DFT results

[r2SCAN meta-GGA] near-interface W_Hf in an a-HfO2/a-InGa3Zn2O8 stack, layer: amorphous HfO2, distance from interface 2: 0.6 Å, bonded atoms: 6 O (remark: one site in one model; one charge is only metastable; the same calculation in HSE06 missed its lab check): transition level above valence band of amorphous InGa3Zn2O8 (+2/+1) = 2.03 eV
[TASK] interstitial H near the interface of amorphous Al2O3 on amorphous InGa3Zn2O8, 3.0 Å into the amorphous InGa3Zn2O8 from interface 2, bonded to 1 O at charge +1, bonded to 1 Ga + 1 In at charge -1 (remark: one site in one model; one charge is only metastable; its depth differs with its charge; the same calculation in HSE06 missed its lab check): transition level above valence band of amorphous InGa3Zn2O8 (+1/0) = 5.88 eV